{"compound": "Mg2AgLa", "space_group": "Fm-3m", "method": "PBEsol", "density [g/cm^3]": 5.342, "mean nearest-neighbour (NN) spacing [Å]": 3.101, "lattice parameter a [Å]": 7.162, "mean Mg–neighbor distance (8 nearest neighbors) [Å]": 3.101, "mean Ag–neighbor distance (8 nearest neighbors) [Å]": 3.101}
{"compound": "ordered Sn0.5Si0.5O2(0 1 0)", "space_group": "No. 65", "system": "6.5 Å thick film", "method": "PBEsol+D3", "IP [eV]": 7.57}